crystal  space group  case  functional  remark  core-level Cl 2p binding-energy shift (relative to Cl on O's site at charge +1) [eV]
α-aluminum(III) oxide  R-3c  nearest-neighbor Cl_O–F_O pair, charge -2, atom: Cl with 4 Al at 2.19 to 2.48 Å, 1 F at 2.34 Å and 5 O at 2.69 to 2.71 Å, part of the defect  PBEsol ΔSCF on r2SCAN geometries  such values missed their lab check, which had only other elements  -2.13